C15 TaCo2 (Fd-3m) was studied in PBEsol+DMFT, where its largest lasting magnetic moment of any d shell in the paramagnetic regime equals 0.269 μ_B and its maximum short-time (τ = 0) d-shell moment equals 1.499 μ_B.
TaNi2Al2Ge (I4/mmm) was studied in DFT-PBEsol, where its calculated energy gap equals 0.00 eV.
A carbon-on-phosphorus substitution (C_P) (site 2 of 2) in ordered NbAs0.5P0.5 (C2) (1 out of 9) was studied in DFT (LDA) (remark: doubtful: it includes the strain energy of another functional's geometry), where its ΔE_sub equals 2.98 eV.
Within TASK, Cl substituting for Te (site 3 of 3) in MgTe (R3m) (1 in 12) (remark: doubtful: the moment doesn't fit the electron count, so bands are partly filled on this k-mesh) is found to have a M_tot per cell of 0.778 μ_B and a max. atomic spin moment ms of 0.032 μ_B.
A vanadium-on-molybdenum substitution in TaWMoP3 (P-6m2) (1 out of 6) was studied in rev-vdW-DF2, where its density of states within about 0.4 eV of the Fermi energy equals 0.431 states/eV per atom.
YIrSi (Pnma) was studied in HSEsol, where its density of states within about 0.4 eV of the Fermi energy equals 0.264 states/eV per atom.
Within DFT (LDA), the Hg2Zn3Se2Te3(11-20) surface (R3m) (t_film = 8.6 Å) is found to have an E_vac − E_VBM of 5.41 eV.
Cd5Hg2S6Se (Imm2) was studied in DFT-r2SCAN, where its calculated largest energy gap near the Fermi level equals 0.672 eV and its calculated HOMO-LUMO gap equals 0.672 eV.